Simulation summary

Compound, Space group, Functional, Calculated electronic band gap [eV]
Br6RbSnY, P312, HSE06 hybrid DFT, 4.31